Formula & Space group & System & Method & Remark & Result \\
\hline
RhAsS & Pca21 & n-type carriers & r2SCAN with spin–orbit coupling & The undoped crystal's own electrons and holes change the coefficient by 10 μV/K or more up to 10¹⁸ per cm³ at 900 K, and the second set's often at heavier doping and lower temperature too. Those values hang on the gap, and on giving electrons and holes the same relaxation time. r2SCAN usually makes a gap too narrow. HSE06 gives these bands a gap of 1.83 eV & Seebeck coefficient S at room temperature and doping concentration 1e+18 cm⁻³ -559 uV/K; Seebeck coefficient S at room temperature and doping concentration 1e+19 cm⁻³ -365 uV/K; Seebeck coefficient S at room temperature and doping concentration 1e+20 cm⁻³ -198 uV/K; Seebeck coefficient S at room temperature and doping concentration 1e+21 cm⁻³ -102 uV/K \\
beta-aluminum titanate & Cmcm & n-type carriers & r2SCAN with spin–orbit coupling & - & Seebeck coefficient S at room temperature and doping concentration 1e+18 cm⁻³ -622 uV/K; Seebeck coefficient S at room temperature and doping concentration 1e+19 cm⁻³ -425 uV/K; Seebeck coefficient S at room temperature and doping concentration 1e+20 cm⁻³ -232 uV/K; Seebeck coefficient S at room temperature and doping concentration 1e+21 cm⁻³ -90 uV/K \\
ordered GeSe0.75S0.25 & Pmn21 & n-type carriers & r2SCAN with spin–orbit coupling & The undoped crystal's own electrons and holes change the coefficient by 10 μV/K or more up to 10¹⁸ per cm³ at 900 K, and the second set's often at heavier doping and lower temperature too. Those values hang on the gap, and on giving electrons and holes the same relaxation time. r2SCAN usually makes a gap too narrow. HSE06 gives these bands a gap of 1.11 eV & Seebeck coefficient S at room temperature and doping concentration 1e+18 cm⁻³ -492 uV/K; Seebeck coefficient S at room temperature and doping concentration 1e+19 cm⁻³ -301 uV/K; Seebeck coefficient S at room temperature and doping concentration 1e+20 cm⁻³ -151 uV/K; Seebeck coefficient S at room temperature and doping concentration 1e+21 cm⁻³ -60 uV/K \\
Sc3TaO7 (scandium tantalum oxide) & C2221 & n-type carriers & r2SCAN with spin–orbit coupling & - & Seebeck coefficient S at room temperature and doping concentration 1e+18 cm⁻³ -609 uV/K; Seebeck coefficient S at room temperature and doping concentration 1e+19 cm⁻³ -412 uV/K; Seebeck coefficient S at room temperature and doping concentration 1e+20 cm⁻³ -229 uV/K; Seebeck coefficient S at room temperature and doping concentration 1e+21 cm⁻³ -101 uV/K \\
spinel Y2MgSe4 & - & hole transport & HSE06 with spin–orbit coupling & - & Seebeck coefficient S at room temperature and doping concentration 1e+18 cm⁻³ 526 uV/K; Seebeck coefficient S at room temperature and doping concentration 1e+19 cm⁻³ 329 uV/K; Seebeck coefficient S at room temperature and doping concentration 1e+20 cm⁻³ 149 uV/K; Seebeck coefficient S at room temperature and doping concentration 1e+21 cm⁻³ 42 uV/K \\
SrGeSe2 & Pmc21 & electrons & r2SCAN with spin–orbit coupling & The undoped crystal's own electrons and holes change the coefficient by 10 μV/K or more up to 10¹⁸ per cm³ at 900 K, and the second set's often at heavier doping and lower temperature too. Those values hang on the gap, and on giving electrons and holes the same relaxation time. r2SCAN usually makes a gap too narrow. HSE06 gives these bands a gap of 1.07 eV & Seebeck coefficient S at room temperature and doping concentration 1e+18 cm⁻³ -379 uV/K; Seebeck coefficient S at room temperature and doping concentration 1e+19 cm⁻³ -190 uV/K; Seebeck coefficient S at room temperature and doping concentration 1e+20 cm⁻³ -56 uV/K \\
Rh2TeO6 & P42/mnm & electrons & HSE06 with spin–orbit coupling & - & Seebeck coefficient S at room temperature and doping concentration 1e+18 cm⁻³ -589 uV/K; Seebeck coefficient S at room temperature and doping concentration 1e+19 cm⁻³ -392 uV/K; Seebeck coefficient S at room temperature and doping concentration 1e+20 cm⁻³ -201 uV/K; Seebeck coefficient S at room temperature and doping concentration 1e+21 cm⁻³ -54 uV/K \\
Cu2CdGeTe2S2 & Fmm2 & n-type carriers & HSE06 with spin–orbit coupling & - & Seebeck coefficient S at room temperature and doping concentration 1e+18 cm⁻³ -331 uV/K; Seebeck coefficient S at room temperature and doping concentration 1e+19 cm⁻³ -162 uV/K; Seebeck coefficient S at room temperature and doping concentration 1e+20 cm⁻³ -51 uV/K \\
LaAgO3 (lanthanum silver oxide) & Pbcm & n-type carriers & r2SCAN with spin–orbit coupling & The undoped crystal's own electrons and holes change the coefficient by 10 μV/K or more up to 10¹⁸ per cm³ at 900 K, and the second set's often at heavier doping and lower temperature too. Those values hang on the gap, and on giving electrons and holes the same relaxation time. r2SCAN usually makes a gap too narrow. HSE06 gives these bands a gap of 2.71 eV & Seebeck coefficient S at room temperature and doping concentration 1e+18 cm⁻³ -713 uV/K; Seebeck coefficient S at room temperature and doping concentration 1e+19 cm⁻³ -515 uV/K; Seebeck coefficient S at room temperature and doping concentration 1e+20 cm⁻³ -318 uV/K; Seebeck coefficient S at room temperature and doping concentration 1e+21 cm⁻³ -134 uV/K \\
Ag2CuAsS4 & I-4 & hole transport & r2SCAN with spin–orbit coupling & The undoped crystal's own electrons and holes change the coefficient by 10 μV/K or more up to 10¹⁸ per cm³ at 600 K and up to 10¹⁹ at 900 K, and the second set's often at heavier doping and lower temperature too. Those values, of which some even have their sign reversed, hang on the gap, and on giving electrons and holes the same relaxation time. r2SCAN usually makes a gap too narrow. HSE06 gives these bands a gap of 1.34 eV & Seebeck coefficient S at room temperature and doping concentration 1e+18 cm⁻³ 636 uV/K; Seebeck coefficient S at room temperature and doping concentration 1e+19 cm⁻³ 439 uV/K; Seebeck coefficient S at room temperature and doping concentration 1e+20 cm⁻³ 250 uV/K; Seebeck coefficient S at room temperature and doping concentration 1e+21 cm⁻³ 98 uV/K \\
Sr4SnS5 (strontium tin sulfide) & I4 & hole transport & HSE06 with spin–orbit coupling & - & Seebeck coefficient S at room temperature and doping concentration 1e+18 cm⁻³ 632 uV/K; Seebeck coefficient S at room temperature and doping concentration 1e+19 cm⁻³ 433 uV/K; Seebeck coefficient S at room temperature and doping concentration 1e+20 cm⁻³ 234 uV/K; Seebeck coefficient S at room temperature and doping concentration 1e+21 cm⁻³ 34 uV/K \\
HfTiO4 & P1 & electrons & r2SCAN with spin–orbit coupling & The electrons are so heavy that they may hop rather than move in bands, which the calculation assumes & Seebeck coefficient S at room temperature and doping concentration 1e+18 cm⁻³ -724 uV/K; Seebeck coefficient S at room temperature and doping concentration 1e+19 cm⁻³ -525 uV/K; Seebeck coefficient S at room temperature and doping concentration 1e+20 cm⁻³ -327 uV/K; Seebeck coefficient S at room temperature and doping concentration 1e+21 cm⁻³ -126 uV/K \\
BaYAuTe2Se & Cmcm & hole transport & HSE06 with spin–orbit coupling & - & Seebeck coefficient S at room temperature and doping concentration 1e+18 cm⁻³ 358 uV/K; Seebeck coefficient S at room temperature and doping concentration 1e+19 cm⁻³ 176 uV/K; Seebeck coefficient S at room temperature and doping concentration 1e+20 cm⁻³ 66 uV/K; Seebeck coefficient S at room temperature and doping concentration 1e+21 cm⁻³ 23 uV/K \\
ordered Cd0.5Zn0.5Te0.75Se0.25 & C2 & hole transport & r2SCAN with spin–orbit coupling & - & Seebeck coefficient S at room temperature and doping concentration 1e+18 cm⁻³ 438 uV/K; Seebeck coefficient S at room temperature and doping concentration 1e+19 cm⁻³ 255 uV/K; Seebeck coefficient S at room temperature and doping concentration 1e+20 cm⁻³ 112 uV/K; Seebeck coefficient S at room temperature and doping concentration 1e+21 cm⁻³ 33 uV/K \\
Na3VOS3 & Cmc21 & hole transport & r2SCAN with spin–orbit coupling & - & Seebeck coefficient S at room temperature and doping concentration 1e+18 cm⁻³ 642 uV/K; Seebeck coefficient S at room temperature and doping concentration 1e+19 cm⁻³ 444 uV/K; Seebeck coefficient S at room temperature and doping concentration 1e+20 cm⁻³ 250 uV/K; Seebeck coefficient S at room temperature and doping concentration 1e+21 cm⁻³ 83 uV/K \\
zincblende gallium phosphide & F-43m & hole transport & HSE06 with spin–orbit coupling & - & Seebeck coefficient S at room temperature and doping concentration 1e+18 cm⁻³ 502 uV/K; Seebeck coefficient S at room temperature and doping concentration 1e+19 cm⁻³ 310 uV/K; Seebeck coefficient S at room temperature and doping concentration 1e+20 cm⁻³ 147 uV/K; Seebeck coefficient S at room temperature and doping concentration 1e+21 cm⁻³ 42 uV/K \\